Calculated properties

SevenNet-0 (machine-learned potential) predicts that MoRu₇ in P-6m2 has a formation enthalpy of 0.0 eV per atom.

r²SCAN+rVV10 gives AlGeTe3 in C2/m an atomic volume of 30 Å3/atom.

r²SCAN+D3(BJ) predicts that ordered Ga₀.₂₅Al₀.₇₅P₀.₇₅As₀.₂₅ in Pm has an atomic volume of 21 Å3/atom.

rVV10 predicts that GeNb₃C₃Sn in Pmm2 (biaxial ε_∥ = +1%, (001) plane) has a density of electronic states g(E) within roughly 0.2 eV on either side of the Fermi level of 0.503 states/eV per atom, an E(ε) − E(0) of 1.253 meV/atom and an average in-plane normal stress (+ tensile, − compressive) of 1.172 GPa.

PBEsol predicts that Sr₈RuIr₃ in Pm-3m (uniaxially strained by +1% along [111]) has a calculated band-gap energy of 0.0 eV.

LDA predicts that SiCl₃ in R-3 (at 6 GPa) has an atomic volume of 20 Å3/atom.

PET-OMat-S (machine-learned potential) gives Au2CuSiTe4 in I-4 an atomic volume of 29 Å3/atom.

HSE06 predicts that Cs₃SbF₆ in R3 has a calculated band-gap energy of 5.9 eV.

r2SCAN predicts that HfZr₂Rh₆Ga₃ in Immm (at 2.5 GPa) has an atomic volume of 15 Å3/atom.

DD-RSH-CAM predicts that BaCa2S3 in Immm has a calculated band-gap energy of 3.4 eV.

PBEsol predicts that Sn₅C in P3m1 (remark: without LO-TO splitting) has a highest phonon wavenumber at q = 0 (without LO–TO splitting) of 512 cm⁻¹.

HSE06 predicts that ordered YTe₁.₂₅Se₀.₇₅ in Fmm2 (remark: doubtful: the cell and its end members may not have kept one structure) has an excess enthalpy over a mechanical mixture of P4/nmm YTe₂ and P4/nmm YSe₂ of 38.82 meV/atom.